DFT results

According to r2SCAN with spin–orbit coupling, mobile electrons in monoclinic BaAgAuGeSe₄ (C2) (remark: The undoped crystal's own electrons and holes change the coefficient by 10 μV/K or more up to 10¹⁸ per cm³ at 600 K and up to 10¹⁹ at 900 K, and the second set's often at heavier doping and lower temperature too. Those values hang on the gap, and on giving electrons and holes the same relaxation time. r2SCAN usually makes a gap too narrow. HSE06 gives these bands a gap of 0.81 eV) has a largest ratio of power factor to scattering time at 300 K with a thermopower of at least 100 μV/K in magnitude of 3.2 ×10¹⁰ W/(m K² s) and a largest ratio of power factor to scattering time at 600 K with a thermopower of at least 100 μV/K in magnitude of 14 ×10¹⁰ W/(m K² s).

According to HSE06, SrMn2(P2O7)2 (P-1) has an optical dielectric constant of 2.99, a refractive index n of 1.73, a double refraction of 0.112, a sub-gap reflectivity R of 0.071 and an electronic polarizability of 24.5 Å³ per formula unit.